DFT results

[r²SCAN+rVV10] fluorine-passivated Si(100)-2×1 surface with one fluorine atom on each dimer atom, etch step (*Si)2(*SiF)SiF + HF(g) → (*Si)(*SiF)SiF2 + *SiH (HF breaking the Si-Si back bond; doped with As; As in place of a subsurface Si, two bonds from the site), 1.18 nm² cell (remark: this method missed its lab check on barriers; a state is metallic, and so sensitive to the k-mesh; for very heavy doping, and the dopant's effect is uncertain by about 0.1 eV): activation energy from the adsorbed state = 1.62 eV, transition state energy E_TS referenced to the free reactants = 1.17 eV, back-reaction barrier = 1.93 eV